r²SCAN+rVV10 and r²SCAN run on hexagonal Na1 P1 Sr1 [P-62m] (remark: signs depend on the cell's orientation) finished: e11 component of the piezoelectric stress tensor = -0.13 C/m²
r²SCAN+rVV10 and r²SCAN run on orthorhombic tellurium tetrafluoride [P2_12_12_1] (remark: signs depend on the cell's orientation) finished: e14 component of the piezoelectric stress tensor = 0.02 C/m², e25 component of the piezoelectric stress tensor = 0.35 C/m², e36 component of the piezoelectric stress tensor = 0.14 C/m²
r²SCAN run on CdBeSe2 [Pna21] (remark: signs depend on the cell's orientation) finished: e15 component of the piezoelectric stress tensor = 0.11 C/m², e24 component of the piezoelectric stress tensor = 0.07 C/m², e31 component of the piezoelectric stress tensor = 0.10 C/m², e32 component of the piezoelectric stress tensor = 0.12 C/m², e33 component of the piezoelectric stress tensor = -0.11 C/m²
r²SCAN+U+rVV10 and HSE06 run on monoclinic Cl10 Co1 W2 [Cc] (remark: signs depend on the cell's orientation) finished: e11 component of the piezoelectric stress tensor = -0.01 C/m², e12 component of the piezoelectric stress tensor = -0.01 C/m², e13 component of the piezoelectric stress tensor = 0.00 C/m², e15 component of the piezoelectric stress tensor = 0.00 C/m², e24 component of the piezoelectric stress tensor = 0.00 C/m², e26 component of the piezoelectric stress tensor = -0.01 C/m²
r²SCAN run on orthorhombic Ca2 N1 Nb1 O3 [Cmc2_1] (remark: signs depend on the cell's orientation) finished: e15 component of the piezoelectric stress tensor = -0.04 C/m², e24 component of the piezoelectric stress tensor = 0.43 C/m², e31 component of the piezoelectric stress tensor = -0.32 C/m², e32 component of the piezoelectric stress tensor = 0.58 C/m², e33 component of the piezoelectric stress tensor = 2.12 C/m²
r²SCAN run on tetragonal Ca1 N4 Sr1 Ti2 [P4mm] (remark: signs depend on the cell's orientation) finished: e15 component of the piezoelectric stress tensor = -1.12 C/m², e31 component of the piezoelectric stress tensor = -0.15 C/m², e33 component of the piezoelectric stress tensor = 0.17 C/m²
r²SCAN+rVV10 and r²SCAN run on triclinic As1 F1 S5 [P1] (remark: signs depend on the cell's orientation) finished: e11 component of the piezoelectric stress tensor = 0.32 C/m², e12 component of the piezoelectric stress tensor = -0.02 C/m², e13 component of the piezoelectric stress tensor = -0.03 C/m², e14 component of the piezoelectric stress tensor = 0.02 C/m², e15 component of the piezoelectric stress tensor = -0.04 C/m², e16 component of the piezoelectric stress tensor = -0.02 C/m²
r²SCAN run on orthorhombic Mg1 Nb1 O6 Ta1 [P2_12_12] (remark: signs depend on the cell's orientation) finished: e14 component of the piezoelectric stress tensor = -0.04 C/m², e25 component of the piezoelectric stress tensor = 0.01 C/m², e36 component of the piezoelectric stress tensor = 0.03 C/m²
r²SCAN run on monoclinic Nb2 O12 S1 Si2 [Cc] (remark: signs depend on the cell's orientation) finished: e31 component of the piezoelectric stress tensor = -0.06 C/m², e32 component of the piezoelectric stress tensor = -0.10 C/m², e33 component of the piezoelectric stress tensor = -0.07 C/m², e35 component of the piezoelectric stress tensor = 0.08 C/m²
r²SCAN run on tetragonal zinc germanate [P4_122] (remark: signs depend on the cell's orientation) finished: e14 component of the piezoelectric stress tensor = 0.01 C/m²
r²SCAN run on trigonal F7 La1 Sr2 [P3m1] (remark: signs depend on the cell's orientation) finished: e15 component of the piezoelectric stress tensor = -0.02 C/m², e22 component of the piezoelectric stress tensor = -0.46 C/m², e31 component of the piezoelectric stress tensor = -0.04 C/m², e33 component of the piezoelectric stress tensor = -0.70 C/m²
r²SCAN run on triclinic Bi7 O18 Ta3 [P1] (remark: signs depend on the cell's orientation) finished: e11 component of the piezoelectric stress tensor = 0.13 C/m², e12 component of the piezoelectric stress tensor = -0.15 C/m², e13 component of the piezoelectric stress tensor = 0.53 C/m², e14 component of the piezoelectric stress tensor = -0.12 C/m², e15 component of the piezoelectric stress tensor = 0.55 C/m², e16 component of the piezoelectric stress tensor = 0.82 C/m²